{"formula": "wurtzite ZnO", "sg": "P63mc", "case": "P on O's site, charge 0, spin 1/2, about C1 symmetry, nucleus: Zn with 3 O at 1.94 to 1.97 Å and 1 P at 2.27 Å, 2.27 Å from the atom with the most spin", "xc": "HSE", "quadrupole coupling eQVzz/h of ⁶⁷Zn [MHz]": 11.5, "field-gradient asymmetry η": 0.73, "net spin on the atom (in its Voronoi cell) [electrons]": 0.057, "net s spin on the atom (in its PAW sphere) [electrons]": 0.004, "net p spin on the atom (in its PAW sphere) [electrons]": 0.017, "net d spin on the atom (in its PAW sphere) [electrons]": 0.018}